DFT results

Gold at the silicon position in α-quartz silicon dioxide (q = -3) was studied in r²SCAN (remark: such values missed their lab check), where its O 1s initial-state CLS (binding-energy scale, perfect-crystal reference) of one atom at a distance of 3.3 Å from the defect centre equals -2.47 eV, its O 1s initial-state CLS (binding-energy scale, perfect-crystal reference) of one atom at a distance of 3.4 Å from the defect centre equals -2.51 eV and its O 1s initial-state CLS (binding-energy scale, perfect-crystal reference) of one atom at a distance of 3.7 Å from the defect centre equals -2.51 eV.
Within r²SCAN, aluminum at the hafnium position next to fluorine at the oxygen position in monoclinic hafnium dioxide (P2₁/c, No. 14) (q = 0, 3-fold coordinated O site, host O–Hf bond lengths 2.04–2.14 Å) (remark: such values missed their lab check) is found to have an O 1s initial-state CLS (binding-energy scale, perfect-crystal reference) of one atom at a distance of 3.2 Å from the defect centre of 0.08 eV, an O 1s initial-state CLS (binding-energy scale, perfect-crystal reference) of one atom at a distance of 3.3 Å from the defect centre of -0.01 eV, an O 1s initial-state CLS (binding-energy scale, perfect-crystal reference) of one atom at a distance of 3.6 Å from the defect centre of -0.05 eV, an O 1s core-electron binding energy shift ΔCEBE referenced to defect-free bulk (initial-state model, mean of 3 atoms at a distance of 3.7 Å from the defect centre) of 0.06 eV, an O 1s initial-state CLS (binding-energy scale, perfect-crystal reference) of one atom at a distance of 5.1 Å from the defect centre of 0.15 eV and an O 1s initial-state CLS (binding-energy scale, perfect-crystal reference) of one atom at a distance of 5.3 Å from the defect centre of -0.17 eV.
Within r²SCAN, a hafnium vacancy next to a hydrogen interstitial in HZO (HfZrO₄) (Pc, No. 7) (ferroelectric orthorhombic phase with alternating (001) planes of Hf and Zr, q = -3) (remark: such values missed their lab check) is found to have an O 1s initial-state CLS (binding-energy scale, perfect-crystal reference) of one atom at a distance of 1.5 Å from the defect centre of 0.24 eV, an O 1s initial-state CLS (binding-energy scale, perfect-crystal reference) of one atom at a distance of 2.2 Å from the defect centre of -0.95 eV, an initial-state O 1s core-level binding energy shift relative to pristine bulk for an atom 2.5 Å from the defect center (3rd highest value among 3 inequivalent site types at that distance) of -1.07 eV, an O 1s BE shift vs. defect-free bulk in the initial-state approximation (single atom 2.5 Å from the defect centre, 2nd highest in value of 3 environments at this distance) of -0.94 eV, an initial-state O 1s BE shift vs. pristine bulk (one atom at 2.5 Å from the defect center, highest-valued of 3 distinct environments there) of -0.87 eV and an O 1s initial-state CLS (binding-energy scale, perfect-crystal reference) of one atom at a distance of 2.8 Å from the defect centre of -1.10 eV.
Lithium at the zinc position next to an oxygen vacancy in IGZO (InGaZnO₄) (P2/m, No. 10) (q = -1 defect on the O lattice site having 1 Zn at d = 1.98 Å and 3 In at d = 2.15–2.17 Å, Ga/Zn row-ordered cell) was studied in r²SCAN (remark: such values missed their lab check), where its O 1s initial-state CLS (binding-energy scale, perfect-crystal reference) of one atom at a distance of 2.2 Å from the defect centre equals -0.72 eV, its O 1s core-electron binding energy shift ΔCEBE referenced to defect-free bulk (initial-state model, mean of 2 atoms at a distance of 2.3 Å from the defect centre) equals -0.73 eV, its O 1s initial-state CLS (binding-energy scale, perfect-crystal reference) of one atom at a distance of 3.2 Å from the defect centre equals -0.50 eV, its O 1s initial-state CLS (binding-energy scale, perfect-crystal reference) of one atom at a distance of 3.7 Å from the defect centre equals -0.21 eV and its O 1s core-electron binding energy shift ΔCEBE referenced to defect-free bulk (initial-state model, mean of 2 atoms at a distance of 3.9 Å from the defect centre) equals -0.34 eV.
Chlorine at the oxygen position next to germanium at the zirconium position in monoclinic zirconium oxide (q = +1, 3-fold coordinated O site, host O–Zr bond lengths 2.05–2.16 Å) was studied in r²SCAN (remark: such values missed their lab check), where its O 1s binding energy shift from the defect-free crystal in the initial-state approximation, for one atom 2.1 Å from the defect centre (lower value of 2 site types at this distance) equals 0.38 eV, its initial-state O 1s core-level shift (CLS, binding-energy scale) from pristine bulk for one atom in the shell 2.1 Å from the defect center, higher in value of the shell's 2 site classes equals 0.47 eV, its O 1s initial-state CLS (binding-energy scale, perfect-crystal reference) of one atom at a distance of 2.2 Å from the defect centre equals 0.32 eV, its O 1s initial-state CLS (binding-energy scale, perfect-crystal reference) of one atom at a distance of 2.4 Å from the defect centre equals 0.44 eV, its O 1s initial-state CLS (binding-energy scale, perfect-crystal reference) of one atom at a distance of 2.7 Å from the defect centre equals -0.43 eV and its O 1s initial-state CLS (binding-energy scale, perfect-crystal reference) of one atom at a distance of 3.0 Å from the defect centre equals 0.72 eV.
Within r²SCAN, carbon at the aluminum position in corundum (aluminium oxide) (q = +1) (remark: such values missed their lab check) is found to have an O 1s core-electron binding energy shift ΔCEBE referenced to defect-free bulk (initial-state model, mean of 3 atoms at a distance of 1.3 Å from the defect centre) of 2.93 eV, an O 1s core-electron binding energy shift ΔCEBE referenced to defect-free bulk (initial-state model, mean of 3 atoms at a distance of 2.7 Å from the defect centre) of 0.58 eV, an O 1s core-electron binding energy shift ΔCEBE referenced to defect-free bulk (initial-state model, mean of 3 atoms at a distance of 2.8 Å from the defect centre) of -0.87 eV and an O 1s core-electron binding energy shift ΔCEBE referenced to defect-free bulk (initial-state model, mean of 2 atoms at a distance of 3.1 Å from the defect centre) of 0.57 eV.
Fluorine at the oxygen position next to sulfur at the oxygen position in beta-gallia (q = +1, 3-fold coordinated O site, host O–Ga bond lengths 1.84–1.94 Å) was studied in r²SCAN (remark: such values missed their lab check), where its initial-state O 1s core-level shift (CLS, binding-energy scale) from pristine bulk for one atom in the shell 3.5 Å from the defect center, higher in value of the shell's 2 site classes equals 0.62 eV, its O 1s core-electron binding energy shift ΔCEBE referenced to defect-free bulk (initial-state model, mean of 2 atoms at a distance of 3.6 Å from the defect centre) equals 0.44 eV and its O 1s initial-state CLS (binding-energy scale, perfect-crystal reference) of one atom at a distance of 4.1 Å from the defect centre equals 0.39 eV.
Within r²SCAN, an oxygen vacancy next to a hydrogen interstitial in bixbyite indium sesquioxide (Ia3̄, No. 206) (q = +1) (remark: such values missed their lab check; the H fills the vacancy) is found to have an O 1s initial-state CLS (binding-energy scale, perfect-crystal reference) of one atom at a distance of 3.6 Å from the defect centre of 0.33 eV and an O 1s initial-state CLS (binding-energy scale, perfect-crystal reference) of one atom at a distance of 3.7 Å from the defect centre of 0.39 eV.
Fluorine at the oxygen position in cubic yttrium(III) oxide (q = +1) was studied in r²SCAN (remark: such values missed their lab check), where its O 1s core-electron binding energy shift ΔCEBE referenced to defect-free bulk (initial-state model, mean of 2 atoms at a distance of 4.6 Å from the defect centre) equals 0.40 eV.
Within r²SCAN, Ta on Sn's site next to a vacancy of Sn in rutile SnO2 (P42/mnm) (charge -3) (remark: such values missed their lab check) is found to have an O 1s core-electron binding energy shift ΔCEBE referenced to defect-free bulk (initial-state model, mean of 2 atoms at a distance of 1.4 Å from the defect centre) of -1.46 eV, an initial-state ΔE_B(O 1s) w.r.t. perfect crystal (avg. of 2 atoms at r = 2.6 Å from defect center, lower-valued of 2 site types at this r) of -2.27 eV, an average initial-state O 1s core-level shift (CLS, binding-energy scale) from pristine bulk for 2 atoms in the shell 2.6 Å from the defect center, higher in value of the shell's 2 environments of -0.85 eV, an initial-state ΔE_B(O 1s) w.r.t. perfect crystal (avg. of 2 atoms at r = 3.5 Å from defect center, lower-valued of 2 site types at this r) of -2.66 eV, an average initial-state O 1s core-level shift (CLS, binding-energy scale) from pristine bulk for 2 atoms in the shell 3.5 Å from the defect center, higher in value of the shell's 2 environments of -0.98 eV and an O 1s initial-state CLS (binding-energy scale, perfect-crystal reference) of one atom at a distance of 4.0 Å from the defect centre of -0.89 eV.
Sodium at the zinc position next to silicon at the zinc position in wurtzite zinc(II) oxide (q = +1) was studied in r²SCAN (remark: such values missed their lab check), where its O 1s initial-state CLS (binding-energy scale, perfect-crystal reference) of one atom at a distance of 1.1 Å from the defect centre equals 0.83 eV, its O 1s core-electron binding energy shift ΔCEBE referenced to defect-free bulk (initial-state model, mean of 2 atoms at a distance of 2.3 Å from the defect centre) equals 1.33 eV, its O 1s binding energy shift from the defect-free crystal in the initial-state approximation, for one atom 2.7 Å from the defect centre (lower value of 2 site types at this distance) equals -0.48 eV, its initial-state O 1s core-level shift (CLS, binding-energy scale) from pristine bulk for one atom in the shell 2.7 Å from the defect center, higher in value of the shell's 2 site classes equals -0.40 eV, its O 1s initial-state CLS (binding-energy scale, perfect-crystal reference) of one atom at a distance of 3.2 Å from the defect centre equals 1.35 eV and its O 1s binding energy shift from the defect-free crystal in the initial-state approximation, for one atom 3.6 Å from the defect centre (lower value of 2 site types at this distance) equals -0.62 eV.
Within r²SCAN, a hydrogen interstitial in A-lanthanum(III) oxide (q = +1) (remark: such values missed their lab check) is found to have an O 1s core-electron binding energy shift ΔCEBE referenced to defect-free bulk (initial-state model, mean of 2 atoms at a distance of 4.7 Å from the defect centre) of 0.21 eV and an O 1s initial-state CLS (binding-energy scale, perfect-crystal reference) of one atom at a distance of 5.0 Å from the defect centre of 0.19 eV.